Calculated properties

HSE06-D3//r2SCAN+rVV10 predicts that CHF3 adsorbed on fluorinated anatase TiO2(101), with 5.2 terminal F and 5.2 bridging F per nm² (coverage 0.86 per nm², intact) (remark: not checked against measurements) has an adsorption energy (negative if bound) of -0.20 eV.
DFT-PBEsol predicts that Os/Os(0001), single adatom at a B-type step (remark: the same calculation in r2SCAN+rVV10 missed its lab check on barriers) has a hopping barrier on the upper terrace of 0.860 eV, a hopping barrier along the step's foot of 1.049 eV, a barrier for descending the step by a hop, from its upper edge of 0.635 eV, a Ehrlich-Schwoebel barrier by a hop (descent saddle less terrace saddle) of -0.094 eV, a barrier for descending the step by exchange, from its upper edge of 1.000 eV and a Ehrlich-Schwoebel barrier by exchange (descent saddle less terrace saddle) of 0.271 eV.
r2SCAN with half a core hole predicts that an O atom (of a hydroxyl; neighbours Zn at 2.07 Å (which has 5 O), In at 2.23 Å (6 O), In at 2.30 Å (6 O); H at 0.986 Å; 0.99 Å from the defect) at interstitial H (charge +1; as a hydroxyl; nearest metals In at 2.3 Å, Zn at 2.5 Å, In at 2.6 Å, Zn at 3.0 Å and In at 3.1 Å) in amorphous In-Ga-Zn-O (In:Ga:Zn = 2:1:3) (remark: such values missed their lab check; a learned potential made the glass) has a shift of the onset of the O K-edge absorption (relative to the same atom without the defect) of 2.10 eV and a shift of the centroid of the O K-edge absorption (relative to the same atom without the defect) of 1.64 eV.
DFT-r2SCAN predicts that In-core undissociated 60° dislocation with S on the P site, in InP [#216] (Burgers vector 1/2⟨110⟩, line along ⟨110⟩, glide plane (111), core structure: glide set, with a 5/7 ring and a single period, one defect per 16.7 Å of line) (remark: this method missed its lab check in Si; includes the potential of a charged line, which depends on the cell) has a binding energy to the dislocation (positive if they attract, charge +1) of 0.19 eV.
DFT-HSE06 predicts that Au on Si's site in 3C-SiC [F-43m] (net spin 2 μB at charge +1 and 3 μB at charge 0) has a mass-weighted displacement ΔQ between the charge states (+1/0) of 0.58 amu^½ Å and a largest displacement of an atom between the charge states (+1/0) of 0.05 Å.
LAK on r2SCAN geometries predicts that an O atom (neighbours Ga at 1.82 Å (which has 4 O), Ga at 1.87 Å (5 O), Ga at 2.03 Å (5 O); 2.81 Å from the defect) at an O vacancy (charge 0; the missing O was bonded to 1 In and 2 Ga; nearest metals Ga at 1.8 Å, In at 1.8 Å, Ga at 2.6 Å, Ga at 3.3 Å and Ga at 3.3 Å) in amorphous In-Ga-Zn oxide (In:Ga:Zn = 1:4:1) (remark: such values missed their lab check; a learned potential made the glass) has a quadrupole coupling C_Q of ¹⁷O of 4.67 MHz and a field-gradient asymmetry η of 0.54.
HSE06 ΔSCF on r2SCAN+rVV10 geometries gives a surface Al atom (bonded to F and 3 O; 1.6 Å below the adsorbate-free surface's top heavy atom) beside intact adsorbed H2O2 on amorphous Al₂O₃ with a surface fluorine density of 7.2 nm⁻² (coverage = 0.90/nm2) (remark: its lab check passed, but had no case like this; one small patch, and a learned potential made the glass; the surface is metastable, as it has a lower form; a bond of the surface opens) a core-level Al 2p3/2 binding-energy shift (relative to the substrate's own line) of -0.10 eV.
r2SCAN on HSE06 geometries gives the Be_B-Be_B associate in h-BN (at the measured lattice, charge -1, spin 1/2, about C2 symmetry, nucleus: N with 3 B at 1.43 to 1.47 Å, 2.44 Å from the atom with the most spin, mean of 2 alike) (remark: the sign means little, as η is near 1) a quadrupole coupling eQVzz/h of ¹⁴N of -0.44 MHz.
DFT-r2SCAN predicts that gallium interstitial migration in TaN [#189] (remark: not checked against measurements) has a migration barrier (along [001]) of 3.15 eV, a upper bound on the migration barrier (in all three dimensions) of 3.31 eV, an energy of the true interstitial above the lowest form, where it takes a host atom's site of 1.87 eV and a migration barrier as a true interstitial, never resting on a host atom's site of 1.28 eV.
rev-vdW-DF2 gives the reaction SiCl2OH* → SiCl2* + OH* on Mo/Si-terminated tetragonal MoSi2(110) (remark: not checked against measurements) a reaction energy (each species adsorbed separately) of 0.41 eV.
r2SCAN+rVV10 on rev-vdW-DF2 geometries gives an ordered monolayer of the carboxylic acid C3H6O2 (R-COOH → RCOO* + ½ H2, R = ethyl) on bare (110) surface of NiAl (molecular coverage 3.46 nm⁻², 2 per periodic cell) (remark: not checked against measurements) a reaction energy per molecule (from the uncoated surface and the gas, negative if favourable) of -1.62 eV and a work function of the uncoated surface of 4.88 eV.
r2SCAN on HSE06 geometries gives the Si_Hf-Nᵢ associate in m-HfO₂ (charge +2, spin 1/2, about C1 symmetry, nucleus: Hf with 7 O at 1.99 to 2.26 Å, 3.2 Å from the atom with the most spin) (remark: the isotropic part lacks core polarization) an isotropic ¹⁷⁷Hf hyperfine coupling a of 5.92 MHz and an axial ¹⁷⁷Hf hyperfine coupling b (A∥ = a + 2b) of 0.91 MHz.
HISS gives near-interfacial V_O defect with one H atom added, a-HfO₂ on a-InGaZnO₄ (2.0 Å from interface 2 on the amorphous InGaZnO₄ side) (remark: one site in one model; a nearby site is lower; a lower state of another sort isn't counted; a lower structure may be missing; the passivant doesn't stay bonded at the defect; includes a wider rearrangement of the stack; its depth differs with its charge; not checked against measurements) a passivation reaction energy (negative if exothermic) exchanging atoms with H2 molecules (Fermi level at mid-gap of amorphous InGaZnO4) of -1.85 eV.
CCSD(T)//ωB97X-D3(BJ) gives the gas-phase ion-pair formation e⁻ + MoF2Cl4 → MoFCl4⁺ + F⁻ + e⁻ (remark: not checked against measurements; some of this molecule's thresholds have a large triples correction) a thermochemical threshold energy at 0 K of 8.84 eV.
r2SCAN+rVV10 gives a single Zn adatom at a close-packed step on vicinal Au(100) (remark: this method missed its lab check on barriers; a lower route may have been missed) a barrier for descending the step by a hop, from its upper edge of 0.810 eV.
transition-state theory on PBEsol predicts that a single bismuth adatom at an A-type step, with its square microfacet, on Rh(111) (remark: the same calculation in r2SCAN+rVV10 missed its lab check on barriers) has a rate per path of hopping on the terrace (25 °C) of 1.4e+09 s⁻¹, a rate per path of hopping on the terrace (100 °C) of 5.6e+09 s⁻¹, a rate per path of hopping on the terrace (250 °C) of 2.7e+10 s⁻¹ and a rate per path of hopping on the terrace (400 °C) of 6.5e+10 s⁻¹.
LC-ωPBE-D3(BJ)/SMD//B3LYP-D4 gives aqueous-phase Si–C scission by OH⁻ in the SiF₃-CH₂Si(OH)₃ cluster model of SiC or SiCO (extra explicit waters: 3, etchant: 1 M, mechanism: associative, path: alternative to the lowest found) (remark: this method missed its lab check) a Gibbs energy barrier at 25 °C (largest rise from the reactants or any minimum reached first) of 140.4 kJ/mol.
HSE06 on r2SCAN geometries gives an O atom (bonded to 1 Ga and 2 Zn; 3.08 Å from the defect) at interstitial H (charge -1; as H on metal; nearest metals Zn at 1.6 Å, Zn at 1.6 Å, Ga at 3.0 Å, Zn at 3.5 Å and Zn at 3.6 Å) in amorphous oxide of Ga and Zn in the atomic ratio 1:2 (remark: such values missed their lab check; a learned potential made the glass; usually not the lowest form at this charge; includes a lasting rearrangement of the glass) a quadrupole coupling C_Q of ¹⁷O of 4.83 MHz.
transition-state theory with Eckart tunneling on ωB97M-V//ωB97X-D3(BJ) gives the gas-phase reaction MoCp2 + Si(NH2)(OSiH3)3 → MoH(NHSi(OSiH3)3)Cp2 (second reactant: a molecular model of an amino group on oxide; surface modeled: silicon oxynitride) (remark: not checked against measurements; needs a change of spin, so may be far slower; another path, which needs no crossing of spins, may set the rate) a log10 of the rate constant in cm³ molecule⁻¹ s⁻¹ (100 °C, singlet path, high-pressure limit) of -24.0, a log10 of the rate constant in cm³ molecule⁻¹ s⁻¹ (200 °C, singlet path, high-pressure limit) of -22.8, a log10 of the rate constant in cm³ molecule⁻¹ s⁻¹ (300 °C, singlet path, high-pressure limit) of -21.9 and a log10 of the rate constant in cm³ molecule⁻¹ s⁻¹ (400 °C, singlet path, high-pressure limit) of -21.2.
HSE06 at r2SCAN's lattice gives F on C's site in C [Fd-3m] (charge -2, C1 symmetry) a bond length F-C (at the defect) of 1.296 Å.
ωB97X-D3(BJ) gives the transition state of the gas-phase protolysis Pt(CH3)2(cod) + PH3 → Pt(CH3)(PH2)(cod) + CH4 (singlet path, step 2 of 2; cod: 1,5-cyclooctadiene) a H-C distance (bond that the reaction forms) of 1.55 Å and a H-C Mayer bond order (bond that the reaction forms) of 0.39.
r2SCAN+rVV10 with HSE06 band edges gives Nb on Zn's site in ZnTe [F-43m] a highest stable charge of 1 e.
DFT-r2SCAN predicts that amorphous indium niobium oxide (In:Nb = 5:1 in atomic ratio) with interstitial hydrogen (q = -1, H–In = 1.76 and 1.93 Å, nearest O at 2.44 Å from H) (remark: a learned potential made the glass; this method's wavenumbers just missed their lab check) has a highest harmonic wavenumber of H of 1790 cm-1 and a Bader charge of H of -0.40 e.
r2SCAN+rVV10 predicts that the reaction La-O + HCl → La-Cl + H-O of one molecule with one La-O bond in amorphous-phase La₂Hf₂O₇ (typical site, 2.55 Å La–O bond between the attacked La (bonded to 8 O) and the leaving O (bonded to 2 Hf and 2 La, at 95°, 99° and 129° to the bond), product side) (remark: a learned potential made the glass; other bonds change too; the molecule falls apart with no barrier; the attacked bond doesn't fully break) has a Bader charge of the attacked La of 2.11 e, a Bader charge of the leaving O of -1.34 e, a Bader charge of the molecule's Cl of -0.76 e and a Bader charge of the transferred H of 0.59 e.